DFT results

first intermediate in the aqueous cleavage of the Si-O bond of Si(OH)3-OHf(OH)3 (a cluster model of a silicate of Hf) by F⁻, 3 further explicit waters, etchant at 1 mol/L, associative path; at this point: adduct
functional: B3LYP-D4/C-PCM
silicon–oxygen separation along the bond to the leaving group: 1.639 Å
length of the new Si-F bond: 1.803 Å
∠(new bond, bond to LG): 92 °

first intermediate in the aqueous cleavage of the Si-O bond of SiF3-OAl(OH)2(H2O) (a cluster model of a silicate of Al) by H3PO4, 3 further explicit waters, etchant at 1 mol/L, associative path; at this point: adduct
functional: B3LYP-D4/C-PCM
silicon–oxygen separation along the bond to the leaving group: 1.597 Å

first transition state in the aqueous cleavage of the Si-O bond of Si(OH)3-OH by F⁻, no further explicit waters, etchant at 1 mol/L, associative path; at this point: Si-F forms
functional: B3LYP-D4/C-PCM
silicon–oxygen separation along the bond to the leaving group: 1.655 Å
absolute value of the imaginary frequency: 169 cm⁻¹
incipient Si–F bond length: 2.336 Å
forming bond–leaving group bond angle: 79 °

third transition state in the aqueous cleavage of the Si-O bond of Si(OH)-O at a corner of the cube Si8O12, whose other corners bear H (a cluster model of SiO2) by acid hydrolysis with H3O⁺, 3 further explicit waters, etchant at 1 mol/L, associative path; at this point: Si-O breaks
functional: B3LYP-D4/C-PCM
silicon–oxygen separation along the bond to the leaving group: 2.212 Å
absolute value of the imaginary frequency: 116 cm⁻¹

third transition state in the aqueous cleavage of the Si-O bond of Si(OSiH3)2F-OSiH3 (a cluster model of SiO2) by water (helped by F⁻), 3 further explicit waters, etchant at 1 mol/L, associative path; at this point: 2 H transfers
functional: B3LYP-D4/C-PCM
silicon–oxygen separation along the bond to the leaving group: 1.660 Å
absolute value of the imaginary frequency: 532 cm⁻¹

first saddle point along the Si–O bond-breaking path for Si(OSiH3)F2-OSiH3 (SiO2 cluster model) + F⁻ in water, 4 further explicit waters, etchant at 1 mol/L, associative path; at this point: Si-F forms
functional: B3LYP-D4/C-PCM
silicon–oxygen separation along the bond to the leaving group: 1.610 Å
absolute value of the imaginary frequency: 145 cm⁻¹
incipient Si–F bond length: 2.351 Å
forming bond–leaving group bond angle: 81 °

first transition state (TS1) of Si–O bond cleavage by H2O, assisted by NH3, in the Si(OH)F2-OSi(OH)3 cluster model of SiO2 in water, 3 further explicit waters, etchant at 1 mol/L, associative path; at this point: Si-O forms and H transfer
functional: B3LYP-D4/C-PCM
silicon–oxygen separation along the bond to the leaving group: 1.660 Å
absolute value of the imaginary frequency: 708 cm⁻¹
incipient Si–O bond length: 1.887 Å
forming bond–leaving group bond angle: 91 °

transition state 4 for hydrolytic Si-O bond scission in Si(OH)2F-OSiH3, a cluster model of SiO2, in water, 2 further explicit waters, in pure water, associative path; at this point: Si-O breaks
functional: B3LYP-D4/C-PCM
silicon–oxygen separation along the bond to the leaving group: 2.182 Å
absolute value of the imaginary frequency: 112 cm⁻¹

third transition state in the aqueous cleavage of the Si-O bond of Si(OSiH3)2(CH3)-OSiH3 (a cluster model of a low-k organosilicate) by water (helped by F⁻), 3 further explicit waters, etchant at 1 mol/L, associative path; at this point: Si-O breaks and H transfer
functional: B3LYP-D4/C-PCM
silicon–oxygen separation along the bond to the leaving group: 2.057 Å
absolute value of the imaginary frequency: 102 cm⁻¹

transition state 3 of the Si(OSiH3)F2-OSiH3 + HF2⁻ reaction in water (Si–O scission pathway, cluster model of SiO2), 6 further explicit waters, etchant at 1 mol/L, associative path; at this point: H transfer
functional: B3LYP-D4/C-PCM
silicon–oxygen separation along the bond to the leaving group: 1.837 Å
absolute value of the imaginary frequency: 554 cm⁻¹

first transition state in the aqueous cleavage of the Si-O bond of SiF3-OZr(OH)3 (a cluster model of a silicate of Zr) by F⁻, 3 further explicit waters, etchant at 1 mol/L, associative path; at this point: Si-F forms
functional: B3LYP-D4/C-PCM
silicon–oxygen separation along the bond to the leaving group: 1.574 Å
absolute value of the imaginary frequency: 105 cm⁻¹
incipient Si–F bond length: 2.355 Å
forming bond–leaving group bond angle: 84 °

first transition state in the aqueous cleavage of the Si-O bond of Si(OH)-O at a corner of the cube Si8O12, whose other corners bear H (a cluster model of SiO2) by HF2⁻, 3 further explicit waters, etchant at 1 mol/L, associative path; at this point: Si-F forms
functional: B3LYP-D4/C-PCM
silicon–oxygen separation along the bond to the leaving group: 1.635 Å
absolute value of the imaginary frequency: 171 cm⁻¹
incipient Si–F bond length: 2.205 Å
forming bond–leaving group bond angle: 82 °

the second transition state in the aqueous cleavage of the Si-O bond of SiF3-OSi(OH)F2 (a cluster model of SiO2) by water (helped by H3PO4), 3 further explicit waters, etchant at 1 mol/L, associative path; at this point: H transfer
functional: B3LYP-D4/C-PCM
silicon–oxygen separation along the bond to the leaving group: 1.668 Å
absolute value of the imaginary frequency: 331 cm⁻¹

first intermediate on the neutral-water route for aqueous cleavage of the Si–O bond of Si(OSiH3)F2–OSiH3 (cluster model of SiO2), 6 further explicit waters, in pure water, associative path; at this point: adduct
functional: B3LYP-D4/C-PCM
silicon–oxygen separation along the bond to the leaving group: 1.651 Å

the first intermediate in the aqueous cleavage of the Si-O bond of SiF3-OZr(OH)3 (a cluster model of a silicate of Zr) by OH⁻, 3 further explicit waters, etchant at 1 mol/L, associative path; at this point: adduct
functional: B3LYP-D4/C-PCM
silicon–oxygen separation along the bond to the leaving group: 1.623 Å

the second transition state in the aqueous cleavage of the Si-O bond of Si(OSiH3)2(OH)-OH (a cluster model of SiO2) by HF, 3 further explicit waters, etchant at 1 mol/L, associative path; at this point: 3 H transfers
functional: B3LYP-D4/C-PCM
silicon–oxygen separation along the bond to the leaving group: 1.698 Å
absolute value of the imaginary frequency: 502 cm⁻¹

the first transition state in the aqueous cleavage of the Si-O bond of Si(C6H5)(OH)2-OSiH3 (a cluster model of a low-k film or a silane's monolayer) by HF2⁻, 3 further explicit waters, etchant at 1 mol/L, associative path; at this point: Si-F forms
functional: B3LYP-D4/C-PCM
silicon–oxygen separation along the bond to the leaving group: 1.691 Å
absolute value of the imaginary frequency: 138 cm⁻¹
incipient Si–F bond length: 2.191 Å
forming bond–leaving group bond angle: 175 °

the first transition state in the aqueous cleavage of the Si-O bond of Si(OH)2F-OSi(OH)3 (a cluster model of SiO2) by H3PO4, 6 further explicit waters, etchant at 1 mol/L, associative path; at this point: Si-O forms
functional: B3LYP-D4/C-PCM
silicon–oxygen separation along the bond to the leaving group: 1.611 Å
absolute value of the imaginary frequency: 154 cm⁻¹
incipient Si–O bond length: 2.290 Å
forming bond–leaving group bond angle: 84 °